{"compound": "BN", "system": "sheet", "method": "PBEsol", "lattice parameter a [angstrom]": 2.505, "mean nearest-neighbour distance [angstrom]": 1.446, "geometric thickness (center to center of the outermost atoms) [angstrom]": 0.000}
{"compound": "Sc3Ga2AlN6", "space_group": "Cm", "system": "+1.6% biaxial strain in the (100) plane", "method": "AM05", "me* [m₀]": 0.31}
{"compound": "W2CoNiSi8", "space_group": "P2/m", "method": "PET-OMat-S (machine-learned potential)", "cell volume per atom [Å³ per atom]": 14.4}
{"compound": "In₂BAlN₄", "space_group": "No. 82", "system": "under biaxial strain of +1% in the (001) plane", "method": "PBEsol", "lattice parameter a [angstrom]": 4.610, "unit-cell parameter c [angstrom]": 8.426, "mass density [g/cc]": 5.999, "mean nearest-neighbour distance [angstrom]": 1.787, "minimum first-shell distance around In [angstrom]": 2.152, "maximum first-shell bond length around indium [angstrom]": 2.206}
{"compound": "MoSiC₂", "space_group": "No. 156", "system": "+3% strain applied along the [0001] axis", "method": "r2SCAN", "lattice parameter a [angstrom]": 3.092, "unit-cell parameter c [angstrom]": 5.709, "mass density [g/cc]": 5.201, "mean nearest-neighbour distance [angstrom]": 1.945, "minimum first-shell distance around Mo [angstrom]": 2.033, "maximum first-shell bond length around molybdenum [angstrom]": 2.161}
{"compound": "NbReS4", "space_group": "R3m", "system": "at 1.5 GPa", "method": "PBE+D3(BJ)", "lattice parameter a [angstrom]": 3.238, "unit-cell parameter c [angstrom]": 33.48, "mass density [g/cc]": 6.676, "mean nearest-neighbour distance [angstrom]": 2.419}
{"compound": "magnesium mercury oxide Mg₃HgO₄", "space_group": "No. 8", "method": "r2SCAN", "remark": "doubtful: it includes the strain energy of another functional's geometry", "E_form [eV atom⁻¹]": -2.21}
{"compound": "VTaO4", "space_group": "Cmc21", "system": "at 5 GPa", "method": "PBEsol", "largest single-site spin moment (m_max) [Bohr magnetons]": 1.814}